Be$_{3}$CdTe$_{4}$ in P$\bar{4}$3m by PBEsol → mass per unit volume 5.406 g/cc, mean NN distance 2.505 Å, cell parameter a 5.844 Å, average distance d$_{avg}$ from Cd to the 4 nearest atoms 2.721 Å, average distance d$_{avg}$ from Be to the 4 nearest atoms 2.474 Å
Al$_{2}$ScInN$_{4}$ in P4mm by PBEsol (remark: doubtful) → effective mass of electrons 0.26 m₀